Simulation summary

## K2MgCl2I2 (space group I4/mmm, no. 139)
PBEsol results
bulk modulus B_0: 19 GPa

## Cu2HgGeS2Se2 (space group Fmm2)
PET-OMAD-S (machine-learned potential) results
bulk modulus B_0: 69 GPa

## Fe2GaGe (space group Fm-3m, no. 225)
HSE06 results
bulk modulus B_0: 221 GPa

## LaTiCu2Ga (space group I-4m2)
PET-MAD-S 1.6 (machine-learned potential) results
bulk modulus B_0: 90 GPa

## VTi2SiC4 (space group P3m1, no. 156)
PET-OMat-S (machine-learned potential) results
bulk modulus B_0: 175 GPa

## Li3RhO4 (space group Cmmm)
SevenNet-l3i5 (machine-learned potential) results
remark: not the ground state
bulk modulus B_0: 96 GPa

## Sr2PtPd3 (space group R-3m, no. 166)
PET-MAD-S 1.6 (machine-learned potential) results
bulk modulus B_0: 92 GPa

## Ta2PtPd (space group Cmmm)
PBEsol results
bulk modulus B_0: 251 GPa

## Ca2O2Br3 (space group C2/m, no. 12)
PBEsol results
bulk modulus B_0: 15 GPa

## FrAlO2 (space group Fd-3m)
PET-MAD-S 1.6+D3(BJ) (machine-learned potential) results
bulk modulus B_0: 113 GPa

## RhGe2 (space group I4/mcm, no. 140)
PBEsol results
bulk modulus B_0: 157 GPa

## Cd2Zn3Se2Te3 (space group R3m)
PET-MAD-S 1.6 (machine-learned potential) results
bulk modulus B_0: 46 GPa

## BaAgSi (space group P63/mmc, no. 194)
PET-OMat-S (machine-learned potential) results
bulk modulus B_0: 42 GPa

## LaAgCdAs2 (space group P3m1)
PET-OMat-S (machine-learned potential) results
bulk modulus B_0: 62 GPa

## ordered InP0.5As0.5 (space group P21/m, no. 11)
LDA results
bulk modulus B_0: 61 GPa

## BiSc2AlN4 (space group Pmmm, no. 47)
HSE06 results
bulk modulus B_0: 194 GPa

## MgZn7S5Se3 (space group P3m1, no. 156)
PET-OMat-S+D3(BJ) (machine-learned potential) results
bulk modulus B_0: 68 GPa

## Ti6IrSb (space group Pm-3, no. 200)
optB88-vdW results
bulk modulus B_0: 141 GPa

## CaThI4Br2 (space group C2)
rVV10 results
bulk modulus B_0: 16 GPa

## Cs5K3S2Se2 (space group Cm)
PBEsol results
bulk modulus B_0: 16 GPa

## HfNb3PtIn (space group P1, no. 1)
PET-MAD-S 1.6 (machine-learned potential) results
bulk modulus B_0: 151 GPa

## FeSbS (space group P21/c, no. 14)
PBEsol results
bulk modulus B_0: 141 GPa

## Cu2FeI4 (space group I-42m)
MACE-MPA-0 (machine-learned potential) results
bulk modulus B_0: 17 GPa

## IrIn2 (space group I4/mcm)
PBEsol results
bulk modulus B_0: 116 GPa

## InGaTeS2 (space group Cmc21, no. 36)
rVV10 results
bulk modulus B_0: 34 GPa

## Si3N2O3 (space group Cmcm, no. 63)
r2SCAN results
remark: doubtful: it relaxed to a cell whose proportions differ from the given one's by over 8%
bulk modulus B_0: 224 GPa

## MgCdSn2O6 (space group Pm, no. 6)
MACE-MPA-0 (machine-learned potential) results
bulk modulus B_0: 100 GPa

## TiNb2RuN4 (space group P-3m1, no. 164)
PBEsol results
bulk modulus B_0: 320 GPa

## HgCdSTe (space group P3m1, no. 156)
PET-OMAD-S (machine-learned potential) results
bulk modulus B_0: 47 GPa

## Ge7C3 (space group Imm2, no. 44)
PBEsol results
bulk modulus B_0: 112 GPa

## Cd2Mg3S3Se2 (space group R3m, no. 160)
PET-MAD-S 1.6 (machine-learned potential) results
bulk modulus B_0: 54 GPa

## Ba2CrTeO6 (space group Fm-3m, no. 225)
PBEsol results
remark: doubtful
bulk modulus B_0: 148 GPa